Calculated properties

[transition-state theory on ωB97M-V//r2SCAN+rVV10] amorphous Al2O3 with 7.2 OH per nm², reaction O-H* + MoO2Cl2 → O-MoO2Cl* + HCl at a full inhibitor layer of CF3COOH (bound by CF3COOH + OH* → C2O2F3* + H2O; 3.6 per nm²), 1.11 nm² cell, gas at 10 Pa (remark: not checked against measurements; an unconfirmed saddle; one patch of a glass that a learned potential made; the slab has a lower form; with estimated vibrations): Arrhenius activation energy of the reaction from the adsorbed state (400 °C) = 1.54 eV, log10 of the rate constant of the reaction from the adsorbed state in s⁻¹ (400 °C) = 1.7, log10 of the reaction probability per collision (400 °C) = -10.4
[transition-state theory on rev-vdW-DF2//r2SCAN+rVV10] a-SiO₂ (4.1 OH/nm²), reaction [C11H19O2]* + RuO4 → [C11H19O2]O2RuO2* at a full inhibitor layer of 2,2,6,6-tetramethyl-3,5-heptanedione (enol) (bound by Hthd + OH* → C11H19O2* + H2O; 1.4 per nm²), 1.45 nm² slab cell, gas phase at 10 Pa (remark: not checked against measurements; one patch of a glass that a learned potential made; the reference layer relaxed to a lower form; the slab has a lower form; with estimated vibrations): Arrhenius activation energy of the reaction from the adsorbed state (250 °C) = 0.54 eV, log10 of the rate constant of the reaction from the adsorbed state in s⁻¹ (250 °C) = 6.5, log10 of the reverse rate constant in s⁻¹ (250 °C) = 2.1, log10 of the forward rate per site in s⁻¹, ignoring the reverse reaction (250 °C) = -2.5